At the BEEF-vdW level, V3Te4 (#12) shows a mean density of states in a window of roughly ±0.2 eV centred on EF of 0.707 states/eV per atom, a degree of spin polarisation around EF of 17.67 % and a largest local spin magnetic moment μ_spin of 1.798 Bohr magnetons.
According to optB88-vdW, Sc2Te2S (#166) has a mean density of states in a window of roughly ±0.2 eV centred on EF of 0.082 states/eV per atom.
At the HSE level, Y4Al5Zn (Amm2) (+1% uniaxial strain along [100], other dimensions held) shows a mean density of states in a window of roughly ±0.2 eV centred on EF of 0.612 states/eV per atom, an E_strained − E_unstrained of 1.059 meV/atom and a uniaxial stress (tension positive) of 1.535 GPa.
According to GAM, YAg2Al2 (I4/mmm) (remark: doubtful: it relaxed to a cell whose proportions differ from the given one's by over 8%) has a mean density of states in a window of roughly ±0.2 eV centred on EF of 0.504 states/eV per atom.
At the HSE level, Hf2InO (#194) shows a mean density of states in a window of roughly ±0.2 eV centred on EF of 0.416 states/eV per atom.
At the GGA-PBEsol level, Y2Cd3Si2 (#12) shows a mean density of states in a window of roughly ±0.2 eV centred on EF of 0.441 states/eV per atom, a Voigt–Reuss–Hill shear modulus of 44.97 GPa, a Hill Young's modulus EH of 113.8 GPa, a Poisson's ratio νH in the Hill approximation of 0.266, a longitudinal sound velocity vl (polycrystalline) of 4.640 km s⁻¹ and a shear sound speed (polycrystalline) of 2.622 km s⁻¹.
At the LDA level, TiRh (P4/mmm) (+1.5% shear strain between [100] and [001]) shows a mean density of states in a window of roughly ±0.2 eV centred on EF of 1.220 states/eV per atom, an avg. Fermi velocity vF of 3.587 10⁵ m/s, an E_strained − E_unstrained of 0.497 meV/atom and a shear component of the stress tensor of 0.841 GPa.
At the r2SCAN+SOC level, LaPtSnSi (#63) shows a mean density of states in a window of roughly ±0.2 eV centred on EF of 0.330 states/eV per atom.
According to r²SCAN, Nb2Pd (#129) has a mean density of states in a window of roughly ±0.2 eV centred on EF of 0.805 states/eV per atom.
At the HSE level, BaIrSn (#129) (using the BaIrGe cell parameters) shows a mean density of states in a window of roughly ±0.2 eV centred on EF of 0.531 states/eV per atom.
According to HSE, Sn (#166) has a mean density of states in a window of roughly ±0.2 eV centred on EF of 0.501 states/eV per atom and an avg. Fermi velocity vF of 13.30 10⁵ m/s.
According to r²SCAN, Ba2MgRhO6 (#225) (remark: not the ground state) has a mean density of states in a window of roughly ±0.2 eV centred on EF of 0.153 states/eV per atom, a degree of spin polarisation around EF of -74.99 % and a largest local spin magnetic moment μ_spin of 1.402 Bohr magnetons.
At the GGA-PBEsol level, Ru2PtAl3 (#123) shows a mean density of states in a window of roughly ±0.2 eV centred on EF of 0.492 states/eV per atom.
According to GGA-PBEsol, MnCu4Al5 (#123) has a mean density of states in a window of roughly ±0.2 eV centred on EF of 0.334 states/eV per atom, a degree of spin polarisation around EF of -39.12 %, a largest local spin magnetic moment μ_spin of 1.090 Bohr magnetons, a MAE (positive for easy axis) of 0.005 meV/atom, a magnetocrystalline anisotropy energy density (positive for an easy axis) of 0.067 MJ/m³ and a μ_orb of the most magnetic element of 0.023 Bohr magnetons.
According to LAK, Sc2ZrIn (#123) has a mean density of states in a window of roughly ±0.2 eV centred on EF of 0.855 states/eV per atom and an avg. Fermi velocity vF of 3.470 10⁵ m/s.
According to MS-PBEl, Cu2Pd2In3Sn (#25) has a mean density of states in a window of roughly ±0.2 eV centred on EF of 0.357 states/eV per atom.
At the TM level, α-YC2 (-2% [110] uniaxial strain) shows a mean density of states in a window of roughly ±0.2 eV centred on EF of 0.256 states/eV per atom and an avg. Fermi velocity vF of 9.199 10⁵ m/s.
According to rev-vdW-DF2, 3R-TaS2 (R3m) (+0.5% biaxial strain in the (0001) plane) has a mean density of states in a window of roughly ±0.2 eV centred on EF of 0.793 states/eV per atom, an avg. Fermi velocity vF of 2.567 10⁵ m/s, an E_strained − E_unstrained of 0.726 meV/atom and a mean in-plane stress σ∥ (positive = tensile) of 1.287 GPa.
According to LDA, TaRh (Pm-3m) has a mean density of states in a window of roughly ±0.2 eV centred on EF of 1.383 states/eV per atom and an avg. Fermi velocity vF of 4.502 10⁵ m/s.
At the r²SCAN level, Nb3Ru2Mo3 (#71) shows a mean density of states in a window of roughly ±0.2 eV centred on EF of 0.991 states/eV per atom.
At the rMS-RPBEl level, Pt5NiPdSi2 (I-4m2) (-0.5% biaxial strain in the (001) plane) shows a mean density of states in a window of roughly ±0.2 eV centred on EF of 0.663 states/eV per atom.
At the optB88-vdW level, Sc4BiS3 (#47) shows a mean density of states in a window of roughly ±0.2 eV centred on EF of 0.530 states/eV per atom.
At the OFR2 level, Hf4WC2N3 (#107) shows a mean density of states in a window of roughly ±0.2 eV centred on EF of 0.342 states/eV per atom.
At the HSE level, Mo3S4Te2 (P-3m1) shows a mean density of states in a window of roughly ±0.2 eV centred on EF of 0.164 states/eV per atom.
According to GGA-PBEsol, RhNi3Al4 (#123) has a mean density of states in a window of roughly ±0.2 eV centred on EF of 0.506 states/eV per atom, a Voigt–Reuss–Hill shear modulus of 71.12 GPa, a Hill Young's modulus EH of 188.7 GPa, a C11 of 220.4 GPa, a C12 of 162.5 GPa and a C13 of 160.2 GPa.
At the r²SCAN level, MgCd3Se3Te (Pmm2) (+1% biaxial strain in the (001) plane, other dimensions held) (remark: doubtful: the average over energy may be far from the value at the Fermi level itself, and can even change the other way) shows a mean density of states in a window of roughly ±0.2 eV centred on EF of 0.110 states/eV per atom.
At the r²SCAN level, CoNiInSb (#31) shows a mean density of states in a window of roughly ±0.2 eV centred on EF of 0.608 states/eV per atom.
According to HSE, WCo3Al2 (#123) has a mean density of states in a window of roughly ±0.2 eV centred on EF of 0.134 states/eV per atom.
According to HSE, Cu6Si (#166) has a mean density of states in a window of roughly ±0.2 eV centred on EF of 0.219 states/eV per atom.
According to GGA-PBEsol, La2Ag2Cu (#12) has a mean density of states in a window of roughly ±0.2 eV centred on EF of 0.793 states/eV per atom.
According to GGA-PBEsol, La2Pt3Hg3 (#38) has a mean density of states in a window of roughly ±0.2 eV centred on EF of 0.527 states/eV per atom.
According to r²SCAN, Rh2CuAl3 (P4/mmm) has a mean density of states in a window of roughly ±0.2 eV centred on EF of 0.225 states/eV per atom, a Voigt–Reuss–Hill shear modulus of 97.77 GPa, a Hill Young's modulus EH of 249.2 GPa, a C11 of 299.3 GPa, a C12 of 129.7 GPa and a C13 of 135.8 GPa.